Computed values

## BiNbO₄(010) (Pnna) with a Mg₂GeO₄(111) (Fd3̄m) overlayer
r2SCAN+rVV10 results
work of separation per unit area: 2.07 J/m2
smallest cross-interface atomic separation: 1.91 Å
interface dipole: -0.882 eV

## W(100) (Im3̄m) with a TiTc(100) (Pm3̄m) overlayer, fit 4
r2SCAN+rVV10 results
work of separation per unit area: 9.38 J/m2
smallest cross-interface atomic separation: 2.67 Å
contact potential difference Φ(TiTc) − Φ(W): -0.135 eV

## C-terminated W₂C(110)/Re(0001) interface
r2SCAN+rVV10 results
interface separation energy: 4.24 J/m2
Wad (capped at 2γ_metal): 4.24 J/m2
angle of contact: 71.1 deg
interface distance d_int: 1.60 Å

## GaN(101̄0) (P6₃mc) with a CoSi(111) (P2₁3) overlayer
r2SCAN+rVV10 results
remark: this method failed a lab check: work of separation
work of separation per unit area: 2.85 J/m2

## MoTe₂(0001) (P6₃/mmc) with a CrBr₃(0001) (R3̄) overlayer
r2SCAN+rVV10 results
work of separation per unit area: 0.301 J/m2
smallest cross-interface atomic separation: 4.00 Å
interface dipole: -0.00465 eV

## Ti(101̄1) (P6₃/mmc) with a Na(110) (Im3̄m) overlayer, fit 2
r2SCAN+rVV10 results
work of separation per unit area: 1.40 J/m2
smallest cross-interface atomic separation: 3.08 Å
contact potential difference Φ(Na) − Φ(Ti): -1.10 eV

## InP(111)B (F4̄3m) with a RbHoS₂(0001) (R3̄m) overlayer, fit 2
r2SCAN+rVV10 results
work of separation per unit area: 0.755 J/m2
smallest cross-interface atomic separation: 2.62 Å
interface dipole: -3.56 eV

## Cmc21 Bi2GeO5(100) on Fm-3m Mg2Si(111)
r2SCAN+rVV10 results
work of separation per unit area: 1.34 J/m2
smallest cross-interface atomic separation: 1.96 Å
interface dipole: 0.561 eV

## Fm-3m TbTe(100) on I-42d ZnSnAs2(100)
r2SCAN+rVV10 results
remark: this method failed a lab check: work of separation
work of separation per unit area: 0.904 J/m2

## GaAs(110) (F4̄3m) with a CoF₂(100) (P4₂/mnm) overlayer
r2SCAN+rVV10 results
work of separation per unit area: 0.797 J/m2
smallest cross-interface atomic separation: 1.91 Å
interface dipole: 0.0602 eV

## I41/a BaWO4(001) on I-42m Cu2WS4(001)
r2SCAN+rVV10 results
work of separation per unit area: 0.377 J/m2
smallest cross-interface atomic separation: 3.05 Å
interface dipole: 0.280 eV

## Al₂O₃(112̄3) (R3̄c) with a BaBr₂(001) (Pnma) overlayer, fit 4
r2SCAN+rVV10 results
work of separation per unit area: 1.10 J/m2
smallest cross-interface atomic separation: 2.34 Å
interface dipole: 0.106 eV